Computed values

TlAgCdTe3 (Cm) was studied in Boltzmann equation in r2SCAN+rVV10, where its relative coherence contribution to the lattice thermal conductivity at 300 K (BTE, r2SCAN) equals 5.43 % and its mean phonon Γ/ω at 300 K (r2SCAN BTE) equals 4.40 %. LiFeSi (P21/m) was studied in DFT-r2SCAN, where its theoretical bandgap equals 0.0 eV. Within DFT-r2SCAN, ZrMoN2 (Pnma) is found to have a ΔEf of -1.3 eV atom⁻¹. spinel zinc cobaltite was studied in DFT-r2SCAN, where its crystal density equals 6.27 g cm⁻³, its decomposition energy (negative if stable) equals -58 meV per atom and its cohesive energy of the solid equals 4.68 eV atom⁻¹. Within DFT-r2SCAN, B19 MoRh is found to have a ΔEf of -0.2 eV atom⁻¹. geikielite (magnesium titanate) (R-3) was studied in DFT-r2SCAN, where its κph,a (300 K, r2SCAN BTE) equals 12.29 W m⁻¹ K⁻¹, its b-axis κl at T = 300 K obtained by solving the BTE with the r²SCAN functional equals 12.29 W m⁻¹ K⁻¹, its phonon thermal conductivity along the c axis at 300 K from r2SCAN Boltzmann transport calculations equals 11.47 W m⁻¹ K⁻¹, its MFP below which phonons contribute 50% of κ_lat at 300 K (r²SCAN, BTE) equals 45.6 nm, its mean κ_lat at 300 K with no phonon–isotope scattering (r2SCAN phonon BTE) equals 12.15 W m⁻¹ K⁻¹ and its τ_4ph⁻¹/τ_tot⁻¹ for heat-carrying modes (r2SCAN-BTE, T = 300 K) equals 4.5 %. When it is measured, the thermal conductivity is 7.53 W/(m K) (commercial dielectric ceramic grade) and the thermal conductivity is 6.7 W/(m K) (ceramic, 298 K, 1.7% porosity). ilmenite-type sodium niobate (temperature: 300, mass of: Na, mass: 6.9) was studied in Boltzmann equation in r2SCAN, with Na's mass set to 6.9, where its coherence fraction κC/(κP + κC) at 300 K from r2SCAN BTE calculations with one element's mass modified equals 5.99 %, its 4-phonon to total scattering rate ratio τ_4ph⁻¹/τ_tot⁻¹ for heat-carrying modes with one element's mass rescaled (phonon BTE, r2SCAN, 300 K) equals 6.0 %, its phonon MFP at 50% κL accumulation at 300 K from the r2SCAN BTE with the atomic mass of one element modified equals 26.9 nm, its κph,a (300 K, r2SCAN BTE, modified mass for one atomic species) equals 7.45 W m⁻¹ K⁻¹, its r2SCAN lattice thermal conductivity κ_lat in the b direction at 300 K from the Boltzmann transport equation with one element's mass altered equals 7.45 W m⁻¹ K⁻¹ and its κph ∥ c (300 K, phonon BTE, DFT-r2SCAN, modified mass for one element) equals 3.25 W m⁻¹ K⁻¹. Zr4CN3 (R-3m) was studied in linear response in r2SCAN, where its electron-phonon mass enhancement parameter λ at the r2SCAN level equals 0.67. Within phonons at Γ and the response to a field (r2SCAN+rVV10), Tl2HfTe3 (P21/m) (temperature: 600, carriers: electrons, doping: 19) is found to have a total (electronic + ionic) dielectric constant passed to AMSET of 28.1 and a ħω_po of 14 meV. Within r2SCAN+rVV10, Hf2Ti2C3 (C2/m) is found to have a mean atomic volume of 13 A^3/atom. CdSn3Ta2O9 (Cm) was studied in HSE06, on the structure from r2SCAN, where its ion-clamped dielectric constant from the HSE06 hybrid functional equals 4.75. Cu3TaTe2Se2 (Cmm2) was studied in DFT-r2SCAN, where its κph,a (300 K, r2SCAN BTE) equals 4.35 W m⁻¹ K⁻¹, its b-axis κl at T = 300 K obtained by solving the BTE with the r²SCAN functional equals 4.20 W m⁻¹ K⁻¹, its phonon thermal conductivity along the c axis at 300 K from r2SCAN Boltzmann transport calculations equals 3.97 W m⁻¹ K⁻¹, its MFP below which phonons contribute 50% of κ_lat at 300 K (r²SCAN, BTE) equals 85.7 nm, its mean κ_lat at 300 K with no phonon–isotope scattering (r2SCAN phonon BTE) equals 4.22 W m⁻¹ K⁻¹ and its r2SCAN four-phonon scattering fraction for heat-carrying modes at 300 K equals 6.9 %. orthorhombic Cu8SiS6 was studied in Boltzmann equation in r2SCAN, where its mean relative phonon linewidth at 300 K (r2SCAN) equals 30.0 %. Pd13Se2 (P-1) was studied in DFT-r2SCAN, where its mean atomic volume equals 15 A^3/atom. Within DFT-r2SCAN, MnZn2 (I41/amd) is found to have a mean atomic volume of 14 A^3/atom. BaZn3Al2 (P6/mmm) (spin-orbit: if heavy) was studied in DFT-r2SCAN, where its ρ(300 K) for 8 nm × 8 nm wire (r2SCAN, SOC-corrected where applicable) equals 29.0 uOhm cm. The (110) surface of Li4CdIn3 (Im-3m) was studied in r2SCAN+rVV10, where its E_surf equals 0.7 J/m². Sr3Si2As4 (C2/c) was studied in Boltzmann equation in r2SCAN, where its relative coherence contribution to the lattice thermal conductivity at 300 K (BTE, r2SCAN) equals 6.41 %, its ratio of maximum to minimum directional lattice thermal conductivity at 300 K from the Boltzmann transport equation with the r2SCAN functional equals 1.44, its minimum principal component of κph(300 K) from the BTE at the r²SCAN level equals 2.66 W m⁻¹ K⁻¹, its mean phonon Γ/ω at 300 K (r2SCAN BTE) equals 1.03 %, its isotropic average of the lattice thermal conductivity tensor at 300 K (Boltzmann transport, r2SCAN meta-GGA) equals 3.15 W m⁻¹ K⁻¹ and its average lattice thermal conductivity at 300 K for a grain size of 50 nm (r2SCAN) equals 1.9 W m⁻¹ K⁻¹. CsTeSe3 (P21/c) was studied in DD-r2SCANH with spin-orbit coupling, where its lowest direct band-to-band transition energy minus band gap in DD-r2SCANH equals 0.23 eV. AuTl2Bi (Cmcm) was studied in vdW-DF-cx, where its mean atomic volume equals 28 A^3/atom. ScP3O9 (Cc) was studied in DFT-r2SCAN, where its hydrostatic piezoelectric charge coefficient equals 0.81 pC/N, its maximum shear piezoelectric coefficient equals 0.8 pC/N and its max. thickness-shear k² equals 0.0 %. CaY3Ag4 (P4/mmm) was studied in DFT-r2SCAN, where its electrical resistivity due to phonon scattering at 300 K in the direction of highest conductivity (r²SCAN plus any spin-orbit coupling correction) equals 17.52 uOhm cm. TiMoN2 (P63/mmc) was studied in r2SCANh, where its mean atomic volume equals 10 A^3/atom. Within DFT-PBEsol, Ni5SnSe2 (I4/mmm) is found to have a crystal density of 7.89 g cm⁻³, a decomposition energy (negative if stable) of -11 meV per atom and a density of states at the Fermi level of 0.56 per eV per atom.